compound, space group, functional, result
Ca3Ni2Ge7, Cmmm, r2SCAN, reflectance at 450 nm 48 %; reflectance at 550 nm 52 %; reflectance at 633 nm 60 %; reflectance at 650 nm 61 %
ThZr2F12, C2/m, r2SCAN, number of 2p electrons per fluorine atom in filled states 5.5; occupied F 2p band centre relative to the VBM -1.69 eV
Sr2Rh3PtSb4, P-4m2, r2SCAN, imaginary part of the dielectric constant due to interband transitions at 0.5 eV 52; imaginary part of the dielectric constant due to interband transitions at 0.75 eV 41; imaginary part of the dielectric constant due to interband transitions at 1 eV 31; imaginary part of the dielectric constant due to interband transitions at 1.25 eV 24; imaginary part of the dielectric constant due to interband transitions at 1.5 eV 14; imaginary part of the dielectric constant due to interband transitions at 2 eV 8.8
HfMnPt2, P4/mmm, r2SCAN, imaginary part of the dielectric constant due to interband transitions at 0.5 eV 27; imaginary part of the dielectric constant due to interband transitions at 0.75 eV 36; imaginary part of the dielectric constant due to interband transitions at 1 eV 54; imaginary part of the dielectric constant due to interband transitions at 1.25 eV 34; imaginary part of the dielectric constant due to interband transitions at 1.5 eV 27; imaginary part of the dielectric constant due to interband transitions at 2 eV 23
Rb3CuF7, P4/mbm, r2SCAN, (ρλ)_max (worst transport axis) 526 ×10⁻¹⁶ Ω m²
Hf4MnCu, P4/mmm, r2SCAN, elastic stiffness C11 199 GPa; elastic stiffness C12 49.7 GPa; elastic stiffness C13 83.9 GPa; elastic stiffness C33 144 GPa; elastic stiffness C44 72.4 GPa; elastic stiffness C66 51.7 GPa
Pb2(HF2)F3, Cmcm, HSE06, theoretical E_g^dir 5.47 eV; theoretical band gap in the presence of spin-orbit coupling 4.97 eV; theoretical lowest direct energy gap with spin–orbit effects 4.97 eV
MnCuAs, Pnma, r2SCAN, number of 4p electrons per arsenic atom in filled states 4.4; occupied As 4p band centre relative to the VBM -4.48 eV
Y2TiS5, Pnma, r2SCAN, mean atoms-in-molecules (AIM) basin volume for Y 14.0 Å^3; mean atoms-in-molecules (AIM) basin volume for Ti 9.2 Å^3; mean atoms-in-molecules (AIM) basin volume for S 23.5 Å^3
Ag2TeBr6, R-3, r2SCAN+rVV10 shifted to the HSE06 gap, static refractive index n(0) 2.43; high-frequency relative permittivity 5.89; RI at 589 nm 2.68; optical anisotropy Δn in the long-wavelength limit 0.063; Δn at 589 nm 0.099; Abbe number V_d 5.8
ScHf4Se8, R-3m, r2SCAN, Sc-3d N(E_F) per eV per Sc atom 0.68; Hf-5d N(E_F) per eV per Hf atom 0.71; Se-4p N(E_F) per eV per Se atom 0.086
CaHf2N3, P63/mmc, r2SCAN, (ρλ)_max (worst transport axis) 33.2 ×10⁻¹⁶ Ω m²